With optB86b-vdW on r2SCAN geometries, we obtain for Ag on the Ti site (Ag_Ti) in Ti₂CN in No. 141 (atomically ordered alloy) (remark: not checked against measurements) a solution energy of Ag relative to bulk Ag and bulk Ti of 7.30 eV.
With PBEsol on r2SCAN geometries, we obtain for an additional Mg atom dissolved in a-SiC:H (42% H) (q = +1, midgap Fermi level, mean over the most stable site in each supercell) (remark: not checked against measurements; the glass is a bond-switching model; charge or spin leaves the guest in some cells) a solution energy relative to bulk Mg of 1.94 eV and a dissolution energy with respect to a free Mg atom of 0.22 eV.